Calculated properties

When monolayer NbOCl$_{2}$ (NbOI$_{2}$ type) (at -2% strain along the metal-oxygen chain axis with the other axis held, in a form with no polar shift, on the polar form's lattice) is calculated with r²SCAN+rVV10 (remark: not checked against measurements; it has no polar well), the total energy with respect to the polar structure is 0.0 meV per 8-atom cell.

We ran r²SCAN+rVV10 on 1L-NbOI$_{2}$ (NbOI$_{2}$-type) (biaxially strained by -1%, polar distortion removed, polar-phase cell retained) (remark: not checked against measurements) and found that its total energy with respect to the polar structure is 0.94 meV per 8-atom cell.

When an NbOI2-type monolayer of NbOClI (Cl above, I below) (in a form with the cell's two metals shifted opposite ways, on the polar form's lattice) is calculated with DFT (PBEsol) (remark: not checked against measurements), the total energy with respect to the polar structure is 1.74 meV per 8-atom cell.

We ran r²SCAN+rVV10 on monolayer HfOI$_{2}$ (NbOI$_{2}$ type) (lowest form kept from a search in a 2×1 cell, on the polar form's lattice, space group Pmma) (remark: not checked against measurements; it has no polar well; only roughly relaxed, and may have returned to the polar or another known form) and found that its total energy with respect to the polar structure is 0.0 meV per 8-atom cell, its magnitude of the electrostatic potential drop across it is 0.00 V and its vertical centre-to-centre distance between the highest and lowest atoms is 4.15 Å.

When an NbOI2-type monolayer of TaOClI (Cl and I on alternate bridges, with the metals paired across Cl) (in a form with no polar shift, on its own relaxed lattice) is calculated with DFT-LDA (remark: not checked against measurements; it has no polar well), the total energy with respect to the polar structure is 0.0 meV per 8-atom cell.

When an NbOI2-type monolayer of NbOClBr (Cl above, Br below) (in a form with no polar shift, on its own relaxed lattice) is calculated with DFT (PBEsol) (remark: not checked against measurements), the total energy with respect to the polar structure is 12.70 meV per 8-atom cell.